DFT results

Compound	System	Functional	Remark	Mean Born effective charge of Zr along a [e]	Mean Born effective charge of Zr along b [e]	Mean Born effective charge of Zr along c [e]	Mean Born effective charge of O along a [e]	Mean Born effective charge of O along b [e]	Mean Born effective charge of O along c [e]
coherent, periodic (110) multilayer of perovskite-phase SrTiO3 and SrZrO3	2 and 2 cation planes in turn, stress-free, space group Pc, pseudocubic axes a ≤ b	PBEsol on r2SCAN+rVV10 geometries	not checked against measurements	6.37	6.37	6.00	-2.96	-2.96	-2.75
coherent, periodic (110) multilayer of perovskite-phase SrZrO3 and BaZrO3	1 and 1 cation planes in turn, stress-free, space group P42/nmc, pseudocubic axes a ≤ b	PBEsol on r2SCAN+rVV10 geometries	not checked against measurements	6.03	6.03	6.02	-2.89	-2.89	-2.90
perovskite-phase PbTiO3 with Zr occupying 4 of the Ti sites in 8 formula units	one quasi-random cell, stress-free, space group Cc, pseudocubic axes a ≤ b ≤ c	PBEsol on r2SCAN+rVV10 geometries	not checked against measurements	6.02	6.00	6.00	-3.19	-3.09	-3.09